| Crystal | Case | Theory | Remark | Initial-state Zn 1s core-level binding energy shift relative to the Zn average in the defect-free film [eV] | Initial-state Zn 1s core-level binding energy shift relative to the same atom in the defect-free structure [eV] |
|---|---|---|---|---|---|
| amorphous InGaZnO4 | Zn atom (bonded to 4 O; 3.75 Å from the defect) at an O vacancy holding one H (charge -1; as H on metal; the missing O was bonded to 2 Ga and 1 Zn; nearest metals Zn at 1.6 Å, Ga at 1.8 Å, Ga at 1.9 Å, Zn at 3.2 Å and In at 3.3 Å) | r2SCAN meta-GGA | not checked against measurements; a learned potential made the glass; it may ionize in a larger cell; metals trap two of the electrons, and in HSE06 such forms are almost never as stable as charge +1; without the cell's charged background, about 0.2 eV higher per unit of positive charge; with the core hole its sign may differ | 0.09 | 0.07 |